Simulation summary

When sodium manganate(VI) (Na2MnO4) in Cmcm, No. 63 (bands: r2scan) is calculated with constrained RPA (on r2SCAN's bands without spin), the cRPA Hubbard U for the frontier d bands is 4.7 eV, the constrained-RPA Hund's rule coupling in the frontier d manifold is 0.34 eV, the frontier d-band interaction-to-bandwidth ratio U/W (cRPA) is 6.75 and the energy cost of moving an electron between two ions divided by the hopping broadening of its orbitals is 7.55.